Relaxed structures from a DFT study of interstitial O near the interface of amorphous Al2O3 on amorphous InGa3Zn2O8

They can include metastable forms and reference structures, such as a clean host or a free molecule. Learned potentials proposed many of the starting structures, and made any amorphous part.

A periodic cell (Al104Ga60In20O317Zn40, charge +1, net moment 1 μB), relaxed in HSE06:
541
Lattice="11 11 0 -11 11 0 0 0 25.3497" pbc="T T T"
Ga -2.62 3.919 0.222
O 7.867 9.346 0.246
O -3.12 9.35 0.216
Ga -2.613 14.882 0.174
O 0.292 9.877 0.26
O 0.283 20.89 0.293
In 2.545 3.888 0.416
In 2.557 14.9 0.381
O -5.374 7.197 0.72
O 5.642 7.177 0.726
Zn -3.435 11.303 0.666
Zn 7.511 11.282 0.703
Zn -7.402 11.667 0.67
Zn 3.599 11.675 0.672
Ga -1.399 9.056 0.909
Ga 5.56 16.238 0.935
Ga -1.409 20.069 0.937
Ga 3.456 7.316 0.99
Ga -5.428 16.234 0.953
Ga 3.448 18.33 0.981
O 3.711 5.448 1.148
O -2.046 16.438 1.093
O 3.705 16.462 1.113
O -2.037 5.472 1.151
In -0.011 6.17 1.218
O 1.527 7.695 1.171
O -5.176 14.186 1.212
O 5.804 14.164 1.196
In -0.026 17.172 1.207
O 1.518 18.697 1.167
O -1.929 13.76 1.483
O -2.006 2.848 1.605
Zn 0.024 13.868 1.592
O 0.356 0.99 1.744
Zn -0.063 2.874 1.664
O 0.402 11.973 1.694
O -7.986 13.301 1.688
O 2.973 13.306 1.663
O -7.714 10.122 1.76
O 3.311 10.123 1.766
Zn -9.549 9.652 1.898
Zn 1.474 9.669 1.859
O -1.991 10.516 2.118
O 8.991 10.511 2.177
O 6.288 11.327 2.225
O -4.677 11.357 2.169
O 0.767 4.474 2.342
O -1.092 7.776 2.328
O 0.766 15.484 2.321
O -1.121 18.764 2.325
Ga -4.925 13.087 2.623
Ga 6.059 13.083 2.619
Zn -2.698 17.356 2.712
O -4.99 5.503 2.769
Zn -2.669 6.41 2.769
O -7.062 7.813 2.753
O 3.942 7.81 2.761
O -4.994 16.513 2.811
O -3.734 7.988 3.088
Ga -0.661 11.355 3.062
Ga 10.317 11.367 3.135
O 7.274 7.946 3.187
Zn -2.169 14.493 3.184
Zn -2.333 3.687 3.264
Ga -5.373 7.281 3.288
Ga 5.614 7.289 3.361
In -3.688 9.991 3.429
Ga 2.833 13.02 3.447
Ga -7.136 9.877 3.467
Ga 3.86 9.878 3.483
In 7.298 9.972 3.493
Ga -8.155 13.002 3.464
O 0.407 9.823 3.567
O 0.388 20.817 3.603
O 4.656 13.552 3.848
O 1.011 6.712 3.91
O -3.672 13.417 3.949
O 7.3 13.441 3.933
O -6.305 13.528 3.892
Zn -6.22 15.536 3.862
Zn 4.779 15.588 3.885
O 0.985 17.755 3.902
Ga -0.235 8.061 3.951
Ga -0.297 19.062 3.971
Ga 1.283 4.809 4.079
Ga 1.266 15.851 4.054
O -2.094 16.109 4.12
O -8.117 11.354 4.16
O 2.891 11.368 4.155
O -0.982 12.783 4.217
O -0.976 1.776 4.324
O -2.282 5.237 4.309
Zn 2.857 7.121 4.336
Zn 2.837 18.152 4.333
O 5.423 9.7 4.431
O -5.546 9.787 4.368
O 1.77 2.946 4.569
O 1.74 13.944 4.561
O 3.149 5.154 4.726
O 3.111 16.203 4.658
O -7.982 8.931 5.043
O 2.928 8.93 5.044
O -2.383 10.612 4.954
O 8.561 10.643 5.022
O -5.831 7.23 5.126
Zn -9.381 10.309 5.13
Zn 1.588 10.363 5.109
O 4.991 7.194 5.164
Ga -2.664 12.437 5.206
Ga 8.308 12.505 5.215
O -0.901 8.001 5.635
Ga -5.46 13.452 5.593
Ga 5.459 13.491 5.56
O -4.965 15.258 5.647
O 5.908 15.281 5.602
Zn -0.162 13.832 5.75
O -0.957 19.012 5.657
O 0.564 4.691 5.837
O 0.544 15.7 5.791
Zn -0.303 2.912 5.878
Ga 4.552 8.842 6.021
Ga -6.286 8.885 5.959
In -2.91 15.752 5.967
O 6.619 12.199 6.106
In -3.185 4.975 6.205
O -4.298 12.184 6.21
Zn 4.899 5.731 6.347
Zn 4.826 16.891 6.411
O -2.247 2.859 6.494
In 2.463 3.846 6.507
O -2.123 13.745 6.465
In 2.443 14.911 6.514
O -3.586 17.839 6.518
Zn -0.226 6.319 6.608
Zn -0.214 17.335 6.612
In -1.924 9.495 6.686
O 0.555 10.321 6.686
O 4.025 13.464 6.732
O 0.612 21.273 6.722
In 9.083 9.546 6.758
O -6.912 13.49 6.755
O 4.503 10.448 7.017
O -6.372 10.467 7.007
O -3.936 9.099 7.186
O 6.474 6.585 7.39
Ga 6.261 10.892 7.355
O 0.953 13.5 7.443
O -1.689 16.462 7.427
O 0.974 2.506 7.472
O -1.797 5.711 7.465
O 1.354 7.074 7.506
O 7.103 9.308 7.465
Ga -4.591 10.797 7.506
O 1.362 18.052 7.489
O -4.673 5.993 7.652
O 3.649 16.104 7.731
O 3.775 5.088 7.768
O -6.738 8.047 7.758
Ga 0.834 8.771 7.756
Zn -9.579 11.619 7.786
Zn 1.454 11.627 7.77
Ga 0.876 19.74 7.804
O 4.227 8.094 7.878
O -2.343 11.199 8.11
O 8.955 11.318 8.108
O -0.907 8.846 8.45
Ga -6.591 12.848 8.437
Ga 4.404 12.949 8.447
In -3.027 13.277 8.426
In 8.056 13.236 8.494
O -0.877 19.795 8.469
Ga -7.119 9.762 8.626
Zn 2.91 6.766 8.685
Ga 3.807 9.853 8.716
O 6.096 12.203 8.702
O -4.033 15.158 8.701
Zn 2.907 17.715 8.712
In -4.807 7.795 8.782
O -7.892 11.682 8.845
O -4.889 12.215 8.754
O 1.982 9.547 8.917
O 3.109 11.76 8.888
Ga 5.446 15.825 8.947
In 6.133 8.01 9.023
O -8.922 9.429 8.97
Ga -5.761 15.684 9.044
O -3.877 3.992 9.088
Ga 0.373 2.766 9.246
Ga 0.273 13.795 9.174
Zn -2.259 16.213 9.216
Zn -2.219 5.173 9.254
O -1.468 14.254 9.523
O -1.342 3.248 9.552
O -5.461 9.731 9.575
O 0.156 11.911 9.646
O 0.28 0.887 9.719
O -6.58 14.17 9.733
O 4.446 14.313 9.658
O 5.357 9.786 9.797
Ga -1.5 10.972 9.795
Ga 9.59 11.001 9.834
O 1.543 14.952 9.847
O 1.623 3.967 9.872
O 4.953 6.269 9.927
O -3.177 7.231 9.948
Ga -1.483 7.918 9.926
O -3.19 18.217 9.923
O -6.132 6.302 9.953
Ga -1.486 18.921 9.951
O -0.802 6.282 10.305
O -0.886 17.256 10.339
Zn -9.055 11.002 10.363
Zn 1.827 11.085 10.354
Zn -4.73 11.272 10.609
Zn 6.273 11.361 10.594
O -2.827 12.058 10.592
O 8.203 12.068 10.581
O 2.338 6.888 10.731
O 2.203 17.881 10.699
Ga 3.028 14.344 10.826
Ga 3.02 3.29 10.914
O -1.258 9.498 10.978
O -1.255 20.5 10.991
In 0.78 5.421 11.228
In 0.739 16.41 11.217
O 2.906 9.85 11.331
O -7.988 9.791 11.373
O -8.597 12.691 11.542
O 2.386 12.744 11.504
In -1.847 2.654 11.697
Ga 4.274 6.424 11.71
In -1.865 13.614 11.701
Ga 4.337 17.387 11.739
Zn -3.256 6.329 11.762
Zn -3.273 17.323 11.771
Ga 2.19 19.296 11.937
O 3.551 4.657 12.043
Ga 2.188 8.341 11.967
O 3.524 15.654 12.04
O -0.022 3.59 12.073
O -2.825 4.493 12.149
O -5.71 12.034 12.104
O 5.283 12.097 12.092
O -0.064 14.577 12.071
O -2.879 15.466 12.12
O 5.959 7.029 12.311
O -5.005 6.964 12.384
Zn 3.655 11.188 12.515
Zn -7.326 11.125 12.596
O -0.734 1.078 12.812
Ga 1.051 1.483 12.836
Ga -1.192 9.111 12.844
O -0.722 12.066 12.817
Ga 1.054 12.521 12.823
O -2.559 7.87 12.946
O -2.58 18.875 12.931
Ga -1.189 20.1 12.854
O 0.584 8.315 12.974
O 3.457 18.469 13.031
O 0.587 19.316 12.972
O 3.452 7.51 13.052
O 0.72 5.651 13.316
O 0.681 16.647 13.309
Ga -4.82 12.863 13.442
Ga 6.177 12.896 13.444
Ga -4.315 8.261 13.542
Ga 6.658 8.284 13.517
O -9.051 11.013 13.544
O 1.968 11.055 13.534
O -2.976 13.118 13.62
O 8.023 13.135 13.621
O -5.013 14.672 13.706
O 5.991 14.703 13.71
Al -3.174 4.116 13.842
Al 0.16 4.071 13.849
Zn 4.129 4.173 13.787
O -4.466 10.054 13.801
O 6.527 10.074 13.789
Al -3.188 15.103 13.831
Al 0.134 15.071 13.841
Zn 4.113 15.164 13.777
O 1.367 2.78 14.034
O 1.358 13.803 14.037
Al 0.72 7.075 14.291
Al 0.713 18.07 14.279
O -1.294 10.03 14.432
O 9.705 10.033 14.431
O -1.463 4.049 14.591
Ga -1.562 11.952 14.583
Ga 9.428 11.96 14.578
O -1.482 15.044 14.586
O -3.5 5.627 14.803
O -3.512 16.629 14.779
Al -7.26 7.511 14.863
Al 3.739 7.524 14.88
O 4.202 5.726 15.04
O 4.201 16.718 15.041
O -5.221 7.622 15.111
O 5.778 7.629 15.096
O -7.597 9.316 15.12
O 3.398 9.328 15.128
O -5.479 12.37 15.146
O 5.518 12.386 15.145
Al -8.968 10.471 15.191
Al 2.038 10.491 15.175
O 2.088 6.834 15.32
O -0.669 7.297 15.312
Al -4.522 10.85 15.343
Al 6.47 10.864 15.333
O 2.085 17.829 15.303
O -0.678 18.295 15.298
O 3.313 3.447 15.516
O 3.304 14.449 15.52
Al -5.119 5.802 15.639
Al -5.119 16.808 15.637
Al -2.222 6.509 15.742
Al -2.231 17.507 15.729
Al 1.502 2.524 15.816
Al 1.497 13.53 15.818
O -0.446 1.922 15.864
O 0.841 4.303 15.856
Al 2.538 5.144 15.867
Al -1.027 9.009 15.933
O -2.924 11.386 15.915
O 8.07 11.393 15.907
O -0.445 12.924 15.862
O 0.828 15.305 15.875
Al 2.533 16.146 15.866
Al -1.03 20.004 15.926
O 0.696 9.672 16.043
O -2.701 8.234 16.107
O -8.678 11.97 16.055
O 2.323 11.978 16.06
O -2.701 19.234 16.103
O 0.69 20.657 16.053
Al -6.186 13.718 16.182
Al 4.809 13.726 16.187
Al -1.143 3.582 16.376
Al -1.142 14.584 16.375
O -5.23 9.806 16.545
O 5.77 9.812 16.536
O -5.147 15.144 16.492
O 5.85 15.145 16.501
Al 6.632 8.231 16.744
Al -4.368 8.223 16.754
Al -6.894 9.361 16.767
Al 4.106 9.373 16.77
O -1.952 5.199 16.935
O -1.96 16.198 16.924
O -2.84 2.89 16.957
O -6.911 7.645 17.015
O 4.09 7.653 17.011
O -2.841 13.886 16.955
O -4.253 6.386 17.183
O -4.254 17.391 17.172
Al -3.62 4.438 17.366
Al -3.62 15.431 17.363
Al -2.953 12.227 17.48
Al 8.047 12.228 17.476
O 2.642 5.305 17.611
O -8.067 10.207 17.64
O 2.639 16.309 17.608
O 2.941 10.217 17.654
O -6.617 12.96 17.672
O 4.386 12.966 17.68
O 1.624 2.586 17.768
Al 1.19 9.639 17.778
O 1.621 13.588 17.773
Al 1.184 20.628 17.789
Al -8.243 12.039 17.918
Al 2.76 12.047 17.922
Al 2.923 6.979 18.146
O -0.722 9.136 18.12
O -0.72 20.131 18.137
O -0.587 3.492 18.191
O 1.477 7.974 18.237
O -0.594 14.492 18.194
Al 2.927 17.977 18.153
O -4.376 11.63 18.336
O 6.625 11.631 18.334
O 1.478 18.967 18.252
Al 1.274 4.346 18.357
Al 1.273 15.351 18.351
Al 0.013 1.825 18.535
O -4.073 8.541 18.482
O 6.926 8.544 18.473
O -1.544 11.841 18.478
O 9.453 11.838 18.477
Al 0.014 12.829 18.54
O 0.214 5.747 18.602
O -10.02 11.232 18.584
O 0.981 11.234 18.585
O 0.209 16.746 18.607
Al -3.659 6.842 18.942
Al -3.663 17.843 18.934
Al -1.444 5.076 18.953
Al -0.163 7.455 18.962
Al -1.448 16.075 18.956
Al -0.166 18.452 18.975
O -3.398 4.794 19.087
O -1.914 6.879 19.085
O -3.404 15.793 19.082
O -1.92 17.875 19.088
Al -5.78 12.561 19.212
Al 5.229 12.566 19.218
Al -1.443 10.277 19.342
Al 9.556 10.276 19.348
Al -4.533 10.07 19.399
Al 6.47 10.072 19.394
O -6.199 9.368 19.629
O 4.807 9.367 19.633
O -7.52 11.942 19.669
O 3.487 11.949 19.675
O 3.547 6.803 19.767
O 3.564 17.799 19.768
O 1.978 4.253 20.074
O -4.941 6.446 20.106
O 6.047 6.445 20.09
O -4.955 13.918 20.13
O 6.063 13.916 20.14
O 1.998 15.255 20.062
O 0.57 1.916 20.246
O -2.937 10.107 20.218
O 8.061 10.097 20.22
O 0.576 12.916 20.251
Al -9.918 11.169 20.477
Al 1.085 11.166 20.475
Al -4.771 15.705 20.523
Al 6.247 15.705 20.53
Al -6 7.846 20.618
Al 4.997 7.843 20.618
O -8.812 9.751 20.593
O 2.196 9.751 20.593
O -5.202 11.469 20.622
O 5.811 11.47 20.623
O -1.123 4.708 20.674
O 0.276 7.509 20.68
Al -7.134 10.476 20.672
Al 3.872 10.479 20.668
O -1.125 15.706 20.677
O 0.269 18.505 20.693
Al 3.034 5.504 20.82
O -0.462 10.344 20.771
Al 3.047 16.505 20.822
O -0.467 21.35 20.779
Al 1.402 3.04 21.249
Al 1.43 14.04 21.234
O 4.457 4.609 21.396
O 4.468 15.603 21.399
Al 0.134 5.835 21.524
Al 1.821 8.153 21.524
Al -4.343 12.821 21.473
Al 6.679 12.817 21.479
Al 0.144 16.825 21.537
Al 1.818 19.157 21.531
O -4.658 8.626 21.571
O 6.341 8.611 21.58
O 1.888 6.255 21.92
O -7.311 8.209 21.873
O 3.686 8.194 21.875
Al -3.291 9.587 21.878
Al 7.71 9.573 21.879
O -2.665 13.347 21.945
O 1.902 17.267 21.917
O -3.717 4.875 22.037
O 8.352 13.344 21.981
O -3.728 15.88 22.026
Al -2.025 4.218 22.15
Al -2.049 15.206 22.123
O 2.793 13.44 22.25
O -9.898 11.418 22.272
O 1.105 11.408 22.273
O -8.225 13.457 22.263
O 0.499 3.982 22.393
O 0.548 15.008 22.371
O -6.994 10.937 22.479
O 4.018 10.924 22.475
Al -0.277 10.176 22.58
Al -0.277 21.185 22.589
O -1.807 9.058 22.706
Al -6.776 14.392 22.662
Al 4.241 14.375 22.653
O -1.805 20.055 22.71
O -1.127 6.033 22.762
O -3.795 11.11 22.839
O 7.209 11.095 22.845
O 5.725 13.436 22.848
O -5.292 13.451 22.84
O -1.115 17.023 22.78
O 0.914 8.827 23.03
Al -8.426 11.825 23.043
Al 2.585 11.813 23.032
O 0.912 19.839 23.039
Al -4.338 5.77 23.44
O -5.901 6.413 23.439
O 5.095 6.401 23.442
Al -2.456 12.378 23.439
Al -4.339 16.767 23.438
Al -1.665 7.476 23.533
Al -6.699 7.929 23.473
Al 4.302 7.918 23.473
Al -5.527 10.819 23.507
Al 5.479 10.804 23.51
Al 8.537 12.352 23.465
Al -1.659 18.472 23.538
O -1.663 3.771 23.948
O -0.965 11.474 23.859
O 10.04 11.47 23.878
O -1.652 14.722 23.895
O -3.333 7.115 24.024
Al 0.111 14.959 24.034
O -3.332 18.112 24.022
Al 0.104 3.956 24.068
O 5.477 9.143 24.134
O -5.523 9.157 24.128
O -6.879 14.483 24.424
O 4.134 14.473 24.412
O -8.024 8.037 24.636
O 2.982 8.018 24.64
O -8.84 11.547 24.696
O 2.181 11.518 24.683
O -4.289 4.589 24.832
Al 1.145 8.38 24.766
O -3.416 12.914 24.838
Al -5.227 13.593 24.763
Al 5.782 13.574 24.768
O -4.294 15.573 24.816
Al 1.138 19.396 24.777
O 5.197 11.843 24.909
O -5.819 11.864 24.899
O 7.598 12.895 24.873
O 0.994 5.138 25.007
O -0.646 7.69 24.977
Al -4.341 8.193 25.045
Al 6.662 8.182 25.049
O 0.615 13.576 25.012
O 0.98 16.135 24.998
O -0.651 18.706 24.984
O 0.577 2.588 25.078
Al 0.452 0.744 25.227
Al 0.467 11.733 25.183
